ZrCo6Ge6 in #191
functional: PW91
density of states within about 0.4 eV of the Fermi energy: 0.759 states/eV per atom

Ga2PAs in Ima2
functional: r2SCAN meta-GGA
remark: doubtful: it includes the strain energy of another functional's geometry
relative energy E_rel (reference: P-4m2 ordering): 0.687 meV atom⁻¹